Simulation summary

Calculations on the C interstitial at a (101) twin boundary in C54-phase TiSi2 (1.24 solute atoms per square nanometre, a-axis shortest, c-axis longest) with r2SCAN yield a shortest C-Si distance of 1.85 Å, a shortest C-Ti distance of 2.07 Å, a Bader charge of the C solute of -2.78 e and an expansion normal to the boundary, relative to the clean one of 0.08 Å.